Calculated properties

MnFe2Ti3(PO4)6 (P1) / HSE06 hybrid DFT / calculated direct gap Eg^dir: 2.16 eV
Al2AuPtTi2 (P-6m2) / r2SCAN meta-GGA / modulus of the Ti atomic spin moment with SO coupling: 0.65 μ_B / spin contribution to the total magnetic moment with SOC: 1.72 μB per formula unit